Simulation summary

orthorhombic YAlO₃ (yttrium orthoaluminate) in #62 by r2SCAN+rVV10 → m_e* 1.99 mₑ
monoclinic Bi₂AsS₂ in #12 by r2SCAN, over all directions → m_e* 0.24 mₑ
rhombohedral AlSe (aluminum monoselenide) in #166 by r2SCAN, over all directions → m_e* 0.45 mₑ
cubic K₂MgZnF₆ in #225 by r2SCAN+rVV10 → m_e* 0.54 mₑ
β-tin selenide in #63 by r2SCAN, over all directions → m_e* 0.19 mₑ
La3Ga5ZrO14 in P321 by HSE06 with spin-orbit coupling where it matters, over all directions → m_e* 0.45 mₑ
rhombohedral BiScTe₃ in #160 by r2SCAN, over all directions → m_e* 0.91 mₑ
wurtzite aluminum nitride by r2SCAN+rVV10, without spin-orbit coupling, over all directions → m_e* 0.31 mₑ
orthorhombic CaPbAl₄O₈ in #44 by r2SCAN+rVV10 → m_e* 1.64 mₑ
orthorhombic CuMgInTe₃ in #20 by r2SCAN+rVV10 → m_e* 0.13 mₑ
LaTiO2N in I212121 by HSE06 with spin-orbit coupling where it matters, over all directions → m_e* 0.75 mₑ
zinc-blende magnesium selenide in #216 by r2SCAN+rVV10, without spin-orbit coupling, over all directions → m_e* 0.22 mₑ
monoclinic LaGeS₃ in #14 by r2SCAN+rVV10, without spin-orbit coupling, over all directions → m_e* 1.22 mₑ
CaPt3O6 in Cmmm by HSE06 with spin-orbit coupling where it matters, over all directions → m_e* 2.38 mₑ
orthorhombic MgCd₂Se₂S in #36 by r2SCAN+rVV10, without spin-orbit coupling, over all directions → m_e* 0.18 mₑ
rhombohedral AuInO₂ in #166 by r2SCAN, without spin-orbit coupling, over all directions → m_e* 0.41 mₑ
beta-tantalum oxynitride by HSE06 with spin-orbit coupling where it matters, over all directions → m_e* 0.96 mₑ
scheelite-type barium tungstate in #88 by r2SCAN+rVV10, without spin-orbit coupling, over all directions → m_e* 2.41 mₑ
orthorhombic Ga₂GeO₅ in #63 by r²SCAN → m_e* 0.29 mₑ
TiGeO4 in Cmmm by r2SCAN, without spin-orbit coupling, over all directions → m_e* 0.69 mₑ
tetragonal ordered Cd₀.₅Zn₀.₅Se in #115 by r2SCAN+rVV10, without spin-orbit coupling, over all directions → m_e* 0.12 mₑ
CdAs2O6 in P-31m by r2SCAN+rVV10 → m_e* 0.29 mₑ
orthorhombic barium indate by r2SCAN+rVV10 → m_e* 0.29 mₑ
Ag2SiF6 in C2/m by r2SCAN+rVV10 → m_e* 0.55 mₑ